DFT results

Calculations on a (11-20)-oriented surface of Ti4SnN2O [P-6m2] (6.1 Å thick film) with HISS (remark: doubtful: it includes the strain energy of another functional's geometry) yield a surface energy per unit area of 1.85 J/m2.